r2SCAN+rVV10 gives InPt3As5 (P-3, no. 147) a net magnetization of 0.00 μ_B/atom. r2SCAN meta-GGA predicts that TaVGe2 (P21) (remark: the magnetic order is undecided) has a net magnetization of 0.00 μ_B/atom.